compound  symmetry  case  method  remark  density of states within about 0.2 eV of the Fermi energy [states/eV per atom]
yttrium scandium gold germanide (YScAu₂Ge₂)  P3m1, #156  biaxial ε∥ = +1.6%, (0001) plane  HSE06  doubtful: the average over energy may be far from the value at the Fermi level itself, and can even change the other way  0.163
cadmium lead telluride (CdPb₃Te₄)  Pmm2, #25  with the lattice vectors of CdHg₃Te₄  v2-sregTM  -  0.358